Relaxed structures from a DFT study of CH3F adsorbed on Al-terminated Ni2Al3(10-11)

They can include metastable forms and reference structures, such as a clean host or a free molecule. Learned potentials proposed many of the starting structures, and made any amorphous part.

A slab (Al60CFH3Ni30), relaxed in rev-vdW-DF2 with the first 50 atoms held:
95
Lattice="11.7163 0 0 -5.5533 10.3166 0 0 0 25" pbc="T T F"
Al 5.361 1.13 6
Al 1.908 3.193 6
Al -1.546 5.256 6
Al 6.716 7.32 6
Al 3.262 9.383 6
Al 2.685 0.572 6.107
Al 8.154 1.882 6.054
Al -0.769 2.635 6.107
Al 4.7 3.946 6.054
Al 7.493 4.698 6.107
Al 1.246 6.009 6.054
Al 4.039 6.762 6.107
Al -2.208 8.072 6.054
Al 0.585 8.825 6.107
Al 6.055 10.136 6.054
Ni 9.837 0.777 7.418
Ni 6.383 2.841 7.418
Ni 2.929 4.904 7.418
Ni -0.524 6.967 7.418
Ni -3.978 9.031 7.418
Ni 7.162 0.221 7.528
Ni 3.708 2.284 7.528
Ni 0.254 4.348 7.528
Ni -3.2 6.411 7.528
Ni 5.063 8.474 7.528
Al 2.598 0.427 8.839
Al -0.856 2.49 8.839
Al 7.407 4.553 8.839
Al 3.953 6.617 8.839
Al 0.499 8.68 8.839
Al 5.391 1.179 8.892
Al 8.184 1.932 8.946
Al 1.937 3.243 8.892
Al 4.73 3.995 8.946
Al -1.517 5.306 8.892
Al 1.276 6.059 8.946
Al 6.746 7.369 8.892
Al -2.178 8.122 8.946
Al 3.292 9.433 8.892
Al 6.085 10.185 8.946
Ni 7.074 0.074 10.257
Ni 3.62 2.138 10.257
Ni 0.166 4.201 10.257
Ni -3.287 6.264 10.257
Ni 4.975 8.328 10.257
Ni 0.945 1.582 10.366
Ni 9.207 3.645 10.366
Ni 5.753 5.708 10.366
Ni 2.299 7.771 10.366
Ni -1.155 9.835 10.366
Al 4.652 3.86 11.643
Al 1.194 5.926 11.637
Al -2.256 7.986 11.639
Al 6.002 10.053 11.642
Al 2.612 0.448 11.713
Al 8.101 1.793 11.658
Al -0.846 2.507 11.712
Al 7.415 4.569 11.71
Al 3.965 6.638 11.712
Al 0.515 8.708 11.722
Al 5.413 1.225 11.762
Al 1.96 3.283 11.77
Al -1.495 5.341 11.776
Al 6.77 7.408 11.77
Al 3.321 9.473 11.765
Ni 0.841 1.395 13.193
Ni 9.095 3.459 13.202
Ni 5.638 5.528 13.197
Ni 2.183 7.582 13.193
Ni -1.267 9.643 13.196
Ni 9.872 0.87 13.288
Ni 6.446 2.913 13.286
Ni 2.985 4.983 13.27
Ni -0.478 7.045 13.27
Ni -3.934 9.114 13.269
Al 4.545 3.661 14.416
Al 1.076 5.714 14.407
Al -2.382 7.787 14.412
Al 5.878 9.86 14.412
Al 2.732 0.633 14.469
Al 5.365 1.092 14.453
Al 8.015 1.655 14.505
Al -0.707 2.717 14.452
Al 1.913 3.162 14.477
Al 7.531 4.783 14.455
Al -1.563 5.234 14.485
Al 4.072 6.838 14.468
Al 6.691 7.306 14.476
Al 0.614 8.873 14.49
Al 3.222 9.371 14.454
F 8.109 2.072 16.619
H 8.921 0.37 17.429
H 9.993 1.836 17.394
C 8.983 1.454 17.586
H 8.603 1.758 18.566

A slab (Al60CFH3Ni30), relaxed in rev-vdW-DF2 with the first 50 atoms held:
95
Lattice="11.7163 0 0 -5.5533 10.3166 0 0 0 25" pbc="T T F"
Al 5.361 1.13 6
Al 1.908 3.193 6
Al -1.546 5.256 6
Al 6.716 7.32 6
Al 3.262 9.383 6
Al 2.685 0.572 6.107
Al 8.154 1.882 6.054
Al -0.769 2.635 6.107
Al 4.7 3.946 6.054
Al 7.493 4.698 6.107
Al 1.246 6.009 6.054
Al 4.039 6.762 6.107
Al -2.208 8.072 6.054
Al 0.585 8.825 6.107
Al 6.055 10.136 6.054
Ni 9.837 0.777 7.418
Ni 6.383 2.841 7.418
Ni 2.929 4.904 7.418
Ni -0.524 6.967 7.418
Ni -3.978 9.031 7.418
Ni 7.162 0.221 7.528
Ni 3.708 2.284 7.528
Ni 0.254 4.348 7.528
Ni -3.2 6.411 7.528
Ni 5.063 8.474 7.528
Al 2.598 0.427 8.839
Al -0.856 2.49 8.839
Al 7.407 4.553 8.839
Al 3.953 6.617 8.839
Al 0.499 8.68 8.839
Al 5.391 1.179 8.892
Al 8.184 1.932 8.946
Al 1.937 3.243 8.892
Al 4.73 3.995 8.946
Al -1.517 5.306 8.892
Al 1.276 6.059 8.946
Al 6.746 7.369 8.892
Al -2.178 8.122 8.946
Al 3.292 9.433 8.892
Al 6.085 10.185 8.946
Ni 7.074 0.074 10.257
Ni 3.62 2.138 10.257
Ni 0.166 4.201 10.257
Ni -3.287 6.264 10.257
Ni 4.975 8.328 10.257
Ni 0.945 1.582 10.366
Ni 9.207 3.645 10.366
Ni 5.753 5.708 10.366
Ni 2.299 7.771 10.366
Ni -1.155 9.835 10.366
Al 8.105 1.797 11.639
Al 4.648 3.863 11.643
Al -2.256 7.987 11.643
Al 6.002 10.052 11.639
Al 2.61 0.448 11.712
Al -0.838 2.519 11.723
Al 7.42 4.574 11.713
Al 1.194 5.92 11.656
Al 3.962 6.632 11.71
Al 0.509 8.696 11.71
Al 5.416 1.219 11.77
Al 1.966 3.282 11.765
Al -1.495 5.352 11.762
Al 6.768 7.41 11.771
Al 3.313 9.469 11.774
Ni 0.829 1.393 13.194
Ni 9.096 3.453 13.194
Ni 5.649 5.521 13.197
Ni 2.188 7.584 13.206
Ni -1.27 9.654 13.196
Ni 9.883 0.854 13.268
Ni 6.428 2.925 13.271
Ni 2.966 4.994 13.282
Ni -0.462 7.042 13.281
Ni -3.925 9.11 13.271
Al 7.979 1.596 14.411
Al 4.521 3.671 14.415
Al -1.538 5.217 14.45
Al -2.363 7.786 14.416
Al 5.885 9.845 14.411
Al 2.718 0.647 14.467
Al 5.336 1.117 14.476
Al -0.742 2.679 14.492
Al 1.868 3.182 14.458
Al 7.543 4.762 14.469
Al 1.111 5.78 14.501
Al 4.098 6.838 14.454
Al 6.719 7.29 14.476
Al 0.624 8.912 14.455
Al 3.248 9.36 14.481
F 1.371 6.193 16.604
H 0.934 4.435 17.568
H -0.373 5.689 17.56
C 0.701 5.5 17.678
H 1.103 5.928 18.601

A slab (Al60CFH3Ni30), relaxed in rev-vdW-DF2 with the first 50 atoms held:
95
Lattice="11.7163 0 0 -5.5533 10.3166 0 0 0 25" pbc="T T F"
Al 5.361 1.13 6
Al 1.908 3.193 6
Al -1.546 5.256 6
Al 6.716 7.32 6
Al 3.262 9.383 6
Al 2.685 0.572 6.107
Al 8.154 1.882 6.054
Al -0.769 2.635 6.107
Al 4.7 3.946 6.054
Al 7.493 4.698 6.107
Al 1.246 6.009 6.054
Al 4.039 6.762 6.107
Al -2.208 8.072 6.054
Al 0.585 8.825 6.107
Al 6.055 10.136 6.054
Ni 9.837 0.777 7.418
Ni 6.383 2.841 7.418
Ni 2.929 4.904 7.418
Ni -0.524 6.967 7.418
Ni -3.978 9.031 7.418
Ni 7.162 0.221 7.528
Ni 3.708 2.284 7.528
Ni 0.254 4.348 7.528
Ni -3.2 6.411 7.528
Ni 5.063 8.474 7.528
Al 2.598 0.427 8.839
Al -0.856 2.49 8.839
Al 7.407 4.553 8.839
Al 3.953 6.617 8.839
Al 0.499 8.68 8.839
Al 5.391 1.179 8.892
Al 8.184 1.932 8.946
Al 1.937 3.243 8.892
Al 4.73 3.995 8.946
Al -1.517 5.306 8.892
Al 1.276 6.059 8.946
Al 6.746 7.369 8.892
Al -2.178 8.122 8.946
Al 3.292 9.433 8.892
Al 6.085 10.185 8.946
Ni 7.074 0.074 10.257
Ni 3.62 2.138 10.257
Ni 0.166 4.201 10.257
Ni -3.287 6.264 10.257
Ni 4.975 8.328 10.257
Ni 0.945 1.582 10.366
Ni 9.207 3.645 10.366
Ni 5.753 5.708 10.366
Ni 2.299 7.771 10.366
Ni -1.155 9.835 10.366
Al 8.107 1.797 11.643
Al 4.648 3.862 11.637
Al 1.198 5.923 11.639
Al -2.26 7.99 11.643
Al 2.609 0.445 11.713
Al -0.847 2.505 11.71
Al 7.419 4.575 11.712
Al 3.97 6.645 11.723
Al 0.513 8.7 11.712
Al 6.002 10.046 11.658
Al 5.414 1.22 11.77
Al 1.959 3.279 11.775
Al -1.492 5.345 11.771
Al 6.775 7.41 11.762
Al 3.313 9.478 11.763
Ni 0.833 1.396 13.202
Ni 9.091 3.464 13.197
Ni 5.637 5.519 13.193
Ni 2.187 7.58 13.196
Ni -1.258 9.648 13.193
Ni 9.9 0.85 13.286
Ni 6.438 2.919 13.27
Ni 2.976 4.981 13.269
Ni -0.48 7.051 13.269
Ni -3.944 9.122 13.287
Al 7.997 1.595 14.416
Al 4.531 3.654 14.409
Al 1.071 5.721 14.412
Al 6.676 7.307 14.449
Al -2.384 7.799 14.414
Al 2.744 0.648 14.459
Al 5.363 1.1 14.477
Al -0.73 2.721 14.454
Al 1.894 3.168 14.483
Al 7.525 4.773 14.469
Al -1.573 5.244 14.477
Al 4.067 6.808 14.492
Al 0.633 8.889 14.468
Al 3.268 9.344 14.455
Al 5.916 9.908 14.504
F 11.588 0.009 16.616
H -3.91 9.636 17.388
H 6.389 8.506 17.494
C -4.981 9.54 17.603
H -5.251 9.973 18.571

A slab (Al60CFH3Ni30), relaxed in rev-vdW-DF2 with the first 50 atoms held:
95
Lattice="11.7163 0 0 -5.5533 10.3166 0 0 0 25" pbc="T T F"
Al 5.361 1.13 6
Al 1.908 3.193 6
Al -1.546 5.256 6
Al 6.716 7.32 6
Al 3.262 9.383 6
Al 2.685 0.572 6.107
Al 8.154 1.882 6.054
Al -0.769 2.635 6.107
Al 4.7 3.946 6.054
Al 7.493 4.698 6.107
Al 1.246 6.009 6.054
Al 4.039 6.762 6.107
Al -2.208 8.072 6.054
Al 0.585 8.825 6.107
Al 6.055 10.136 6.054
Ni 9.837 0.777 7.418
Ni 6.383 2.841 7.418
Ni 2.929 4.904 7.418
Ni -0.524 6.967 7.418
Ni -3.978 9.031 7.418
Ni 7.162 0.221 7.528
Ni 3.708 2.284 7.528
Ni 0.254 4.348 7.528
Ni -3.2 6.411 7.528
Ni 5.063 8.474 7.528
Al 2.598 0.427 8.839
Al -0.856 2.49 8.839
Al 7.407 4.553 8.839
Al 3.953 6.617 8.839
Al 0.499 8.68 8.839
Al 5.391 1.179 8.892
Al 8.184 1.932 8.946
Al 1.937 3.243 8.892
Al 4.73 3.995 8.946
Al -1.517 5.306 8.892
Al 1.276 6.059 8.946
Al 6.746 7.369 8.892
Al -2.178 8.122 8.946
Al 3.292 9.433 8.892
Al 6.085 10.185 8.946
Ni 7.074 0.074 10.257
Ni 3.62 2.138 10.257
Ni 0.166 4.201 10.257
Ni -3.287 6.264 10.257
Ni 4.975 8.328 10.257
Ni 0.945 1.582 10.366
Ni 9.207 3.645 10.366
Ni 5.753 5.708 10.366
Ni 2.299 7.771 10.366
Ni -1.155 9.835 10.366
Al 8.101 1.798 11.639
Al 4.652 3.86 11.637
Al 1.194 5.926 11.643
Al 6.007 10.05 11.642
Al 2.608 0.443 11.711
Al -0.844 2.512 11.713
Al 7.423 4.581 11.722
Al 3.966 6.637 11.712
Al -2.261 7.983 11.658
Al 0.508 8.695 11.71
Al 5.412 1.215 11.776
Al 1.962 3.282 11.771
Al -1.487 5.347 11.762
Al 6.767 7.414 11.765
Al 3.314 9.473 11.77
Ni 0.829 1.402 13.193
Ni 9.092 3.456 13.196
Ni 5.641 5.515 13.194
Ni 2.196 7.585 13.197
Ni -1.265 9.648 13.202
Ni 9.89 0.856 13.268
Ni 6.43 2.918 13.27
Ni 2.973 4.99 13.27
Ni -0.49 7.057 13.286
Ni -3.913 9.105 13.288
Al 2.728 0.667 14.449
Al 7.986 1.594 14.412
Al 4.521 3.655 14.407
Al 1.069 5.738 14.416
Al 5.896 9.848 14.412
Al 5.35 1.104 14.485
Al -0.737 2.705 14.469
Al 1.876 3.184 14.477
Al 7.522 4.747 14.489
Al -1.581 5.242 14.453
Al 4.091 6.827 14.467
Al 6.725 7.279 14.455
Al -2.342 7.841 14.505
Al 0.642 8.898 14.455
Al 3.261 9.355 14.476
F -2.02 8.115 16.625
H -3.925 8.194 17.386
H -2.981 9.745 17.416
C -2.952 8.661 17.581
H -2.554 8.401 18.566
